Computed values

r²SCAN predicts that ScAgS2 in P-421m (remark: doubtful) has an electron effective mass of 2.02 m_e. MACE-MPA-0 (machine-learned potential) predicts that Ni5Sc in Cmmm, No. 65 has a formation energy of -0.23 eV/atom. HISS predicts that InZn2AgSe4 in I-42m, No. 121 (in the AgZn2InS4 lattice) has a calculated smallest direct gap of 2.398 eV. r²SCAN gives NbRu4Mo in P-6m2 (on the lattice of NbW4Mo) a mean distance to the nearest neighbour of 2.638 Å and a mean distance from the Ru site to its 8 nearest neighbours of 2.829 Å.